neutral Ne atom interacting with a neutral Fe atom in vacuum, CM-frame energies, classical scattering off the repulsive wall of the lowest electronic state found / scalar-relativistic Hartree-Fock (remark: not checked against measurements) / transport cross section at 100 eV: 2.64 Å² / transport cross section at 300 eV: 1.41 Å² / transport cross section at 1000 eV: 0.661 Å² / transport cross section at 3000 eV: 0.302 Å²
a-Si3N4 with 4.3 NH2/nm² and 4.3 NH/nm², RuO4 adsorbed on a full inhibitor layer of butanal (bound by butanal → C4H8O*; 0.9 per nm²), 10 Pa gas pressure, 1.16 nm² cell / transition-state theory on r2SCAN+rVV10 (remark: not checked against measurements; one patch of a glass that a learned potential made; the slab has a lower form; with estimated vibrations) / log10 of the equilibrium fractional coverage of the molecular (non-dissociated) precursor state at 250 °C, ignoring its reactions: -4.6
α-cristobalite SiO2(101) with 4.9 F atoms per nm², ligand transfer F* + HCl → Cl* + HF, which hands Cl to a top Si atom (originally bonded to 3 O and 1 F), 1.63 nm^2 surface supercell / r2SCAN+rVV10 (remark: not checked against measurements) / initial-state adsorption energy E_ads (negative values indicate binding): -0.21 eV / reaction energy at infinite separation of both reactants and products: 0.54 eV / energy of reaction from the isolated reactants to the adsorbed products, without desorption: 0.30 eV / product desorption energy: 0.24 eV
Si(001) surface with a 2×1 surface unit cell and Cl termination, reaction SiH4(g) + Cl* → SiH3* + HCl(g) (exchange with a surface group; the two bonds swap partners) at a surface Ge atom next to Ge, periodic surface cell, 2.36 nm² / r2SCAN+rVV10 (remark: other bonds change too) / d(Si-Ge) of the new bond, product: 2.39 Å
electron-induced dipolar dissociation of gaseous Mn(OH)2 into Mn(OH)⁺ and OH⁻ / PBE0-D3(BJ)//ωB97X-D3(BJ) (remark: not checked against measurements) / thermodynamic energy threshold E_thr at 0 K: 10.14 eV
Cu2O(100) with bridging OH at an areal density of 5.6/nm², standing in for copper's native oxide, reaction O-[C6H11]* + Hf(NMe2)4 → O-Hf(NMe2)3* + [C6H11]NMe2 (Hf(NMe2)4 = tetrakis(dimethylamido)hafnium) at a full inhibitor layer of 3-hexyne (bound by hexyne + H* → C6H11*; 2.8 per nm²), less one molecule per cell,, 10 Pa gas pressure, 1.43 nm² cell / transition-state theory on rev-vdW-DF2//r2SCAN+rVV10 (remark: not checked against measurements; an unconfirmed saddle; other bonds change too; the separated products may be too high; with estimated vibrations) / log10 of net reaction events per site per second at 150 °C, disregarding competing reactions: -19.5 / log10 of net reaction events per site per second at 250 °C, disregarding competing reactions: -17.0 / log10 of net reaction events per site per second at 350 °C, disregarding competing reactions: -15.3
gaseous NF2⁻, singlet, anion of: nitrogen difluoride / ωB97X-D3(BJ) / stockholder (Hirshfeld) charge on N: -0.43 e / Hirshfeld charge on each F atom: -0.29 e
unsupported (110) nanosheet comprising 2 cationic layers of orthorhombic Pbcn-ZrO2, indices based on a 5.0 × 5.6 × 5.2 Å unit cell, bare surfaces, symmetry preserved / r2SCAN+rVV10 (remark: not checked against measurements; the Pbcn crystal isn't quite a minimum; keeps its phase only while its symmetry is held; the k-mesh can miss a band edge) / mean IE of the two faces: 6.69 eV / electron affinity averaged over both surfaces: 2.15 eV / calculated bandgap (counting any surface states): 4.54 eV